Computed values

A (010) slab of PZT 50/50 (Pb2ZrTiO6) (Amm2) (slab thickness = 4.0 Å) was studied in PBEsol, where its ionization potential (IP) equals 5.0 eV.
Within r²SCAN, the (100) surface of ZrCuSiAs (P4/nmm) (7.3 Å film) is found to have a density of states N(E) averaged over approximately EF ± 0.2 eV of 0.426 states/eV per atom.